## N-incorporated SiO2 on the polar surfaces of 4H-SiC, interstitial H (charge -1; 0.2 Å into the amorphous SiO2 from the interface at the C face (000-1) of 4H-SiC; nearest its centre are H at 0.0 Å, C at 1.1 Å and O at 2.2 Å) in a stack
PBEsol on HSE06 geometries results
remark: atoms' shifts narrowly missed their lab check; one small model of the interface; atoms move off their sites
initial-state N 1s BE with the defect minus that without it, for one atom 2.9 Å from the defect center: -0.45 eV
initial-state N 1s BE with the defect minus that without it, for one atom 3.0 Å from the defect center: -0.42 eV
initial-state O 1s BE with the defect minus that without it, for one atom 3.1 Å from the defect center: -0.16 eV
initial-state O 1s BE with the defect minus that without it, for one atom 3.2 Å from the defect center: -0.44 eV
initial-state N 1s BE with the defect minus that without it, for one atom 3.3 Å from the defect center: -0.34 eV
initial-state C 1s BE with the defect minus that without it, for one atom 3.4 Å from the defect center: -0.42 eV

## Al2SiO5 on GaN(0001), Ga dangling bond (backed by three N) with Si in place of the Ga (charge +2; 1.4 Å into the GaN from the interface at the Ga face (0001) of GaN; nearest its centre are Si at 0.0 Å, N at 1.7 Å and N at 1.7 Å) in a stack
PBEsol on HSE06 geometries results
remark: atoms' shifts narrowly missed their lab check; one small model of the interface
defect-induced chemical shift of the nitrogen 1s binding energy (initial state, one atom, 3rd highest value among 3 environments at 1.7 Å from the defect centre): 1.45 eV
defect-induced N 1s BE shift without final-state effects (one atom 1.7 Å from the defect center, 2nd highest signed value of the 3 site types there): 1.59 eV
defect-induced N 1s core-level binding energy shift (initial-state approximation, single atom at 1.7 Å from the defect centre, highest-valued of 3 groups there): 1.74 eV
initial-state N 1s BE with the defect minus that without it, for one atom 2.6 Å from the defect center: 1.19 eV
defect-induced chemical shift of the gallium 2p binding energy (initial state, one atom, 3rd highest value among 3 environments at 2.9 Å from the defect centre): 1.13 eV
defect-induced Ga 2p BE shift without final-state effects (one atom 2.9 Å from the defect center, 2nd highest signed value of the 3 site types there): 1.19 eV

## SiO2/Si(001) system with nitrogen incorporation, regular Si-Si bond with added S (charge 0; 0.9 Å into the Si from the interface; nearest its centre are S at 0.8 Å, Si at 1.8 Å and Si at 1.8 Å) in a stack
PBEsol on HSE06 geometries results
remark: atoms' shifts narrowly missed their lab check; one small model of the interface
initial-state N 1s BE with the defect minus that without it, for one atom 4.2 Å from the defect center: 0.00 eV
initial-state O 1s BE with the defect minus that without it, for one atom 4.3 Å from the defect center: 0.01 eV

## Si3N4 on polar Al0.25Ga0.75N surfaces, N vacancy (charge +3; 4.0 Å into the amorphous Si3N4 from the interface at the N face (000-1) of Al0.25Ga0.75N; nearest its centre are Si at 1.7 Å, N at 1.7 Å and N at 2.1 Å) in a stack
PBEsol on HSE06 geometries results
remark: atoms' shifts narrowly missed their lab check; one small model of the interface
initial-state N 1s BE with the defect minus that without it, for one atom 2.6 Å from the defect center: 1.58 eV
initial-state N 1s BE with the defect minus that without it, for one atom 2.9 Å from the defect center: 1.72 eV
defect-induced N 1s BE shift without final-state effects (one atom 3.0 Å from the defect center, lower signed value of the 2 site types there): 1.01 eV
initial-state contribution to the defect-induced N 1s binding-energy shift ΔEB of an individual atom 3.0 Å from the defect center (algebraically higher of 2 distinct shifts at that distance): 1.79 eV
initial-state Si 2p BE with the defect minus that without it, for one atom 3.0 Å from the defect center: 1.54 eV
defect-induced N 1s BE shift without final-state effects (one atom 3.1 Å from the defect center, lower signed value of the 2 site types there): 0.70 eV

## SiO2-on-Si3N4 structure, N dangling bond (backed by two Si) (charge +1; spin moment 2 μB; 4.5 Å into the amorphous Si3N4 from the interface; nearest its centre are N at 0.0 Å, Si at 1.7 Å and Si at 1.7 Å) in a stack
PBEsol on HSE06 geometries results
remark: atoms' shifts narrowly missed their lab check; one small model of the interface; its carriers may lie in a trap of the stack's own; this charge may be bound only by the small cell
initial-state N 1s BE with the defect minus that without it, for one atom 3.4 Å from the defect center: 0.49 eV
initial-state Si 2p BE with the defect minus that without it, for one atom 3.4 Å from the defect center: 0.31 eV

## amorphous Ta2O5 between TiN(001) electrodes with 5.2 more O per nm², interstitial O (1.8 Å into the amorphous Ta2O5 from the electrode's outer plane; nearest its centre are O at 0.0 Å, Ti at 1.8 Å and Ti at 1.8 Å) in a stack
PBEsol on r2SCAN geometries results
remark: atoms' shifts narrowly missed their lab check; one small model of the interface; includes a wider rearrangement of the stack; atoms move off their sites
defect-induced N 1s BE shift without final-state effects (mean of 2 atoms 3.1 Å from the defect center): -0.07 eV
defect-induced O 1s BE shift without final-state effects (one atom 3.1 Å from the defect center, lower signed value of the 2 site types there): -0.05 eV
initial-state contribution to the defect-induced O 1s binding-energy shift ΔEB of an individual atom 3.1 Å from the defect center (algebraically higher of 2 distinct shifts at that distance): 0.01 eV
initial-state Ti 2p BE with the defect minus that without it, for one atom 3.4 Å from the defect center: 0.01 eV
initial-state O 1s BE with the defect minus that without it, for one atom 3.5 Å from the defect center: 0.01 eV
initial-state Ta 4f BE with the defect minus that without it, for one atom 3.5 Å from the defect center: -0.03 eV

## stack of ZrO2 (monoclinic, (010) orientation) between TiN(001) electrodes with its oxygen content raised by 5.5 atoms/nm², F on N's site (in the electrode's outer plane; nearest its centre are F at 0.0 Å, Ti at 2.2 Å and Ti at 2.3 Å) in a stack
PBEsol on r2SCAN geometries results
remark: atoms' shifts narrowly missed their lab check; one small model of the interface
initial-state N 1s binding-energy shift caused by the defect, mean over 2 atoms 2.9 Å from the defect's centre, the 3rd highest in value of 3 sorts there: -0.11 eV
N 1s initial-state CLS induced by the defect, mean over 3 atoms at a distance of 2.9 Å from the defect centre, 2nd highest in value among 3 atom classes at that distance: 0.05 eV
defect-induced N 1s core-level binding energy shift (initial-state approximation, single atom at 2.9 Å from the defect centre, highest-valued of 3 groups there): 0.12 eV
initial-state O 1s BE with the defect minus that without it, for one atom 3.0 Å from the defect center: -0.06 eV
defect-induced N 1s BE shift without final-state effects (one atom 3.1 Å from the defect center, lower signed value of the 2 site types there): -0.06 eV
initial-state contribution to the defect-induced N 1s binding-energy shift ΔEB of an individual atom 3.1 Å from the defect center (algebraically higher of 2 distinct shifts at that distance): 0.09 eV